We ran the study of adsorption in BEEF-vdW (on RPBE's structures) on the (01-12) surface of HfTi2CN2 [P-3m1] (slab: large) and found that its Bayesian error estimate σ for the adsorption energy of hydrogen (BEEF-vdW) is 0.24 eV. We ran the study of adsorption in BEEF-vdW (on RPBE's structures) on the (001) surface of Sc2TaNb20S40 [P-1] (slab: large) and found that its Bayesian error estimate σ for the adsorption energy of hydrogen (BEEF-vdW) is 0.21 eV. When a (3 1 2)-oriented orthorhombic ordered TiGe₀.₂₅Si₁.₇₅ surface [I2₁2₁2₁, #24] is calculated with the study of adsorption in BEEF-vdW (on RPBE's structures), the Bayesian error estimate σ for the adsorption energy of hydrogen (BEEF-vdW) is 0.06 eV, the Bayesian error estimate σ for the adsorption energy of nitrogen (BEEF-vdW) is 0.24 eV and the Bayesian error estimate (BEEF-vdW) for the difference in hydrogen and nitrogen adsorption energies is 0.25 eV. When a (1 2 0)-oriented orthorhombic ordered TiCuGe₀.₅Si₀.₅ surface [Pmn2₁, #31] (slab: large) is calculated with the study of adsorption in BEEF-vdW (on RPBE's structures), the Bayesian error estimate σ for the adsorption energy of hydrogen (BEEF-vdW) is 0.06 eV. We ran the study of adsorption in BEEF-vdW (on RPBE's structures) on the (010) surface of ZrGa2Ge [Cmcm] (slab: large) and found that its Bayesian error estimate σ for the adsorption energy of hydrogen (BEEF-vdW) is 0.10 eV, its BEEF-vdW ensemble standard deviation of the OH adsorption energy is 0.15 eV and its BEEF-vdW error estimate for the adsorption energy of H relative to that of OH is 0.10 eV. We ran the study of adsorption in BEEF-vdW (on RPBE's structures) on a (1 0 3)-oriented tetragonal Rh₅IrAs₃ surface [I4̄m2, #119] (slab: large) and found that its Bayesian error estimate σ for the adsorption energy of hydrogen (BEEF-vdW) is 0.13 eV, its Bayesian error estimate σ for the adsorption energy of sulfur (BEEF-vdW) is 0.17 eV and its Bayesian error estimate (BEEF-vdW) for the difference in hydrogen and sulfur adsorption energies is 0.11 eV. When a (101̄0)-oriented hexagonal Nb₃Te₄ surface [P6₃/m, #176] (slab: large) is calculated with the study of adsorption in BEEF-vdW (on RPBE's structures), the Bayesian error estimate σ for the adsorption energy of hydrogen (BEEF-vdW) is 0.08 eV, the Bayesian error estimate σ for the adsorption energy of nitrogen (BEEF-vdW) is 0.18 eV and the Bayesian error estimate (BEEF-vdW) for the difference in hydrogen and nitrogen adsorption energies is 0.15 eV. When a (0 0 1)-oriented tetragonal Sr₃Ir₈Ge₇Si surface [P4mm, #99] (slab: large) is calculated with the study of adsorption in BEEF-vdW (on RPBE's structures), the Bayesian error estimate σ for the adsorption energy of hydrogen (BEEF-vdW) is 0.19 eV, the BEEF-vdW ensemble standard deviation of the CO adsorption energy is 0.15 eV and the BEEF-vdW error estimate for the adsorption energy of H relative to that of CO is 0.11 eV. When a (0 0 1)-oriented monoclinic Nb₁₀O₂₃ surface [C2/m, #12] is calculated with the study of adsorption in BEEF-vdW (on RPBE's structures), the Bayesian error estimate σ for the adsorption energy of hydrogen (BEEF-vdW) is 0.26 eV. We ran the study of adsorption in BEEF-vdW (on RPBE's structures) on a (0 1 0)-oriented orthorhombic BaYGaTaN₃ surface [Cmcm, #63] and found that its Bayesian error estimate σ for the adsorption energy of hydrogen (BEEF-vdW) is 0.15 eV, its Bayesian error estimate σ for the adsorption energy of oxygen (BEEF-vdW) is 0.15 eV and its Bayesian error estimate (BEEF-vdW) for the difference in hydrogen and oxygen adsorption energies is 0.22 eV. When a (1 0 0)-oriented triclinic Ni₃IrAs₃Se₅ surface [P1, #1] (slab: large) is calculated with the study of adsorption in BEEF-vdW (on RPBE's structures), the Bayesian error estimate σ for the adsorption energy of hydrogen (BEEF-vdW) is 0.08 eV, the Bayesian error estimate σ for the adsorption energy of sulfur (BEEF-vdW) is 0.14 eV and the Bayesian error estimate (BEEF-vdW) for the difference in hydrogen and sulfur adsorption energies is 0.16 eV. When a (0 0 1)-oriented orthorhombic CaAgTlIn surface [Pmma, #51] is calculated with the study of adsorption in BEEF-vdW (on RPBE's structures), the Bayesian error estimate σ for the adsorption energy of hydrogen (BEEF-vdW) is 0.07 eV, the BEEF-vdW ensemble standard deviation of the CO adsorption energy is 0.17 eV and the BEEF-vdW error estimate for the adsorption energy of H relative to that of CO is 0.12 eV. When a (0 0 1)-oriented tetragonal MoMn₇As₄ surface [P4mm, #99] (slab: large) is calculated with the study of adsorption in BEEF-vdW (on RPBE's structures), the Bayesian error estimate σ for the adsorption energy of hydrogen (BEEF-vdW) is 0.12 eV, the Bayesian error estimate σ for the adsorption energy of nitrogen (BEEF-vdW) is 0.32 eV and the Bayesian error estimate (BEEF-vdW) for the difference in hydrogen and nitrogen adsorption energies is 0.24 eV. We ran the study of adsorption in BEEF-vdW (on RPBE's structures) on a (0 0 1)-oriented tetragonal Sc₁₀Zr₅Ru₁₀Ag₉Ga surface [I4, #79] (slab: large) and found that its Bayesian error estimate σ for the adsorption energy of hydrogen (BEEF-vdW) is 0.10 eV, its BEEF-vdW ensemble standard deviation of the CO adsorption energy is 0.17 eV and its BEEF-vdW error estimate for the adsorption energy of H relative to that of CO is 0.09 eV. We ran the study of adsorption in BEEF-vdW (on RPBE's structures) on a (1 1 0)-oriented cubic Rh₂As surface [Fm3̄m, #225] (slab: large) and found that its Bayesian error estimate σ for the adsorption energy of hydrogen (BEEF-vdW) is 0.09 eV, its Bayesian error estimate σ for the adsorption energy of sulfur (BEEF-vdW) is 0.14 eV and its Bayesian error estimate (BEEF-vdW) for the difference in hydrogen and sulfur adsorption energies is 0.08 eV. We ran the study of adsorption in BEEF-vdW (on RPBE's structures) on the (0 0 1) surface of orthorhombic NiP (nickel monophosphide) [Pbca, #61] (slab: large) and found that its Bayesian error estimate σ for the adsorption energy of hydrogen (BEEF-vdW) is 0.06 eV, its Bayesian error estimate σ for the adsorption energy of sulfur (BEEF-vdW) is 0.10 eV and its Bayesian error estimate (BEEF-vdW) for the difference in hydrogen and sulfur adsorption energies is 0.10 eV. We ran the study of adsorption in BEEF-vdW (on RPBE's structures) on the (111) surface of Co7Al [Fm-3m] and found that its Bayesian error estimate σ for the adsorption energy of hydrogen (BEEF-vdW) is 0.08 eV, its BEEF-vdW ensemble standard deviation of the CO adsorption energy is 0.17 eV and its BEEF-vdW error estimate for the adsorption energy of H relative to that of CO is 0.15 eV. We ran the study of adsorption in BEEF-vdW (on RPBE's structures) on the (10-10) surface of Ta3S4 [P63/m] (slab: large) and found that its Bayesian error estimate σ for the adsorption energy of hydrogen (BEEF-vdW) is 0.10 eV.